First-principles data

Compound & Symmetry & Case & Functional & Remark & Result \\
\hline
an extra Ir atom in amorphous TiO2 & - & mean over cells' lowest sites & r²SCAN & not checked against measurements; a learned potential made the glass & transition level above valence band (+3/+1) 2.13 eV \\
rutile GeO$_{2}$ & P4$_{2}$/mnm & Zn in an interstitial position (Zn$_\text{i}$) & DD-RSH-CAM + a hydrogenic model with r²SCAN's band mass & a lower state may be missing; the host's gap may be too wide; this method missed its lab check & transition level above valence band (+2/+1) 5.11 eV; transition level below conduction band (+2/+1) 0.09 eV; transition level above valence band (+1/0) 5.17 eV; transition level below conduction band (+1/0) 0.02 eV \\
rhombohedral Sb$_{2}$Te$_{3}$ & R-3m & Li in an interstitial position (Li$_\text{i}$) & r²SCAN+rVV10 with HSE06 band edges + a hydrogenic model with r²SCAN's band mass & an unsure finite-size correction; a lower state may be missing; spin-orbit coupling matters here, and is left out; this method missed its lab check & transition level above valence band (+1/0) 0.43 eV; transition level below conduction band (+1/0) 0.00 eV \\
beta-Si$_{3}$N$_{4}$ & - & P-Hf pair (P$_\text{Si}$–Hf$_\text{Si}$), energetically preferred configuration in each charge state & HSE06 & its two charges lie on unlike sites or axes; not checked against measurements & transition level above valence band (+1/-1) 3.70 eV; pressure coefficient of the transition level's height above the valence band (+1/-1) 12 meV/GPa; pressure coefficient of the transition level's depth below the conduction band (+1/-1) 2 meV/GPa \\
tetragonal ZrSiO$_{4}$ & I4$_{1}$/amd & vacancy-La pair (V$_\text{O}$–La$_\text{Zr}$), energetically preferred configuration in each charge state & HSE06 & not checked against measurements & transition level above valence band (+1/-1) 3.69 eV; pressure coefficient of the transition level's height above the valence band (+1/-1) -6 meV/GPa; pressure coefficient of the transition level's depth below the conduction band (+1/-1) 33 meV/GPa \\
zinc blende GaP & - & Pd incorporated on the Ga sublattice (Pd$_\text{Ga}$), net spin moment: 1 μB for charge -2, 0 μB for charge -3 & HSE06 & - & transition level above valence band (-2/-3) 2.01 eV; transition level below conduction band (-2/-3) 0.25 eV \\
Zn4SeS3 & P-43m & interstitial H, an ordered alloy & G₀W₀@r²SCAN + r²SCAN relaxation energies & a lower state may be missing; the host's gap may be too narrow; not converged with the cell's size; not checked against measurements & transition level above valence band (+1/-1) 2.15 eV \\
diamond cubic Si & Fd-3m & Co-Zn pair (Co$_\text{i}$–Zn$_\text{Si}$), net spin moment: 0 μB for charge +1, 1 μB for charge 0 & DD-r²SCAN & may be a broken-symmetry spin state; the spin is unsure & transition level above valence band (+1/0) 0.07 eV; transition level below conduction band (+1/0) 1.08 eV \\
cubic MgZn$_{3}$Se$_{4}$ (magnesium zinc selenide) & P-43m & Pt incorporated on the Zn sublattice (Pt$_\text{Zn}$), atomically ordered alloy & r²SCAN with HSE06 band edges & spin-orbit coupling matters here, and is left out; less sure for a partly filled d or f shell; a charge may not be stable; the host's gap may be too narrow & transition level above valence band (-1/-2) 2.35 eV; transition level below conduction band (-1/-2) 0.29 eV \\
Al on W's site beside a vacancy of Se in free-standing monolayer 2H-WSe2 & - & - & rev-vdW-DF2 & such values missed their lab check & transition level above valence band (-1/-2) 1.94 eV; transition level below conduction band (-1/-2) -0.34 eV; transition level relative to the vacuum level (-1/-2) -3.38 eV \\
cubic CaF$_{2}$ & - & F monovacancy (V$_\text{F}$), net spin moment: 1 μB for charge 0, 0 μB for charge -1 & DD-r²SCAN & - & transition level above valence band (0/-1) 11.06 eV; transition level below conduction band (0/-1) 1.71 eV \\
2H-AlN & - & Zr-Mg pair (Zr$_\text{Al}$–Mg$_\text{Al}$), energetically preferred configuration in each charge state & HSE06 & its two charges lie on unlike sites or axes; not checked against measurements & transition level above valence band (+1/0) 0.23 eV; pressure coefficient of the transition level's height above the valence band (+1/0) -6 meV/GPa; pressure coefficient of the transition level's depth below the conduction band (+1/0) 50 meV/GPa \\